Simulation summary

## PtCo2GaAl2 (Cmmm)
GGA-PBE results
energy of formation: -0.6 eV/atom

## BeCl2 (#152)
SevenNet-l3i5 (machine-learned potential) results
energy of formation: -1.4 eV/atom
lab value: BeCl2 (phase not stated): formation enthalpy = -468.6 kJ/mol (298 K)

## Pt2NbSi3 (#26)
GGA-PBE results
remark: doubtful: it includes the strain energy of another functional's geometry
energy of formation: -0.6 eV/atom

## KScNb2O6 (P4/mmm)
PW91 results
energy of formation: -2.7 eV/atom

## B3N2P (#8)
TPSS results
remark: doubtful: it includes the strain energy of another functional's geometry
energy of formation: -0.5 eV/atom

## InP (P-6m2)
r²SCAN results
energy of formation: 0.1 eV/atom
lab value: InP (cubic, F-43m): formation enthalpy = -85 kJ/mol

## GaTi2Si (#194)
r²SCAN results
energy of formation: -0.3 eV/atom

## AgLiF3 (#161)
GGA-PBE results
energy of formation: -1.8 eV/atom

## Pb4SSe3 (#25), started as Pmm2
rev-vdW-DF2 results
energy of formation: -0.6 eV/atom

## PtZr (Pm-3m)
MACE-MPA-0 (machine-learned potential) results
energy of formation: -0.9 eV/atom
lab value: PtZr (Cmcm): formation enthalpy = -190 kJ/mol

## Li12Au4SO11 (Amm2)
GGA-PBEsol results
energy of formation: -1.4 eV/atom

## PbGe4Se2Te3 (#8)
PW91 results
remark: doubtful: it includes the strain energy of another functional's geometry
energy of formation: -0.2 eV/atom

## Ba3CaO8 (#148)
r²SCAN results
remark: doubtful: it includes the strain energy of another functional's geometry
energy of formation: -1.9 eV/atom

## sillimanite (Al2SiO5)
rSCAN results
remark: doubtful: it includes the strain energy of another functional's geometry
energy of formation: -3.2 eV/atom
lab value: formation enthalpy = -2587.8 kJ/mol (sillimanite, 298 K)

## ZnMgO2 (#156)
LDA results
remark: doubtful: it includes the strain energy of another functional's geometry
energy of formation: -2.2 eV/atom

## HfTaSi (#153)
r²SCAN results
energy of formation: -0.3 eV/atom

## PbCdZn2 (#216)
PBE+D3(BJ) results
energy of formation: 0.2 eV/atom

## ZnSrAsI (#25)
MACE-MPA-0 (machine-learned potential) results
remark: doubtful: it relaxed to a cell whose proportions differ from the given one's by over 8%
energy of formation: -0.8 eV/atom

## AlGa2LuO6 (#8)
GGA-PBE results
energy of formation: -2.5 eV/atom

## TaLi3Se2Te2 (#9)
GGA-PBEsol results
energy of formation: -0.8 eV/atom

## Cu5Ag2Co (#156)
GGA-PBE results
energy of formation: 0.2 eV/atom

## GeSb2Te4 (R3m)
LDA results
energy of formation: -0.1 eV/atom
lab value: GeSb2Te4 (phase not stated): formation enthalpy = -92 kJ/mol, or -0.136 eV/atom

## TiZr3N2 (#74), Ima2 order
revTPSS results
remark: doubtful: it includes the strain energy of another functional's geometry
energy of formation: -1.3 eV/atom

## YSc2N3 (#164)
PET-OMAD-S (machine-learned potential) results
energy of formation: -2.0 eV/atom